First-principles data

Calculations on a lead dopant on an aluminum site in aluminium phosphide (#119) (under -2% of biaxial strain in the (001) plane, 1 in 16) with vdW-DF-C09 (remark: doubtful: the moment doesn't fit the electron count, so bands are partly filled on this k-mesh) yield a total magnetic moment per cell of 0.778 μ_B and a maximum local spin moment of 0.102 μ_B.
With DFT-PBE, we obtain for a neutral tungsten monovacancy (site 1 of 2) in a sheet of tungsten molybdenum sulfide W₂MoS₆ (27-atom cell) (remark: doubtful: the moment doesn't fit the electron count, so bands are partly filled on this k-mesh) a total magnetic moment per cell of 1.778 μ_B and a maximum local spin moment of 0.199 μ_B.